Calculated properties

| Crystal | Space group | Case | Functional | Calculated smallest direct gap [eV] |
|---|---|---|---|---|
| Pb2Nb2O7 | Fd-3m | -2.4% biaxial strain in the (001) plane | LDA | 1.019 |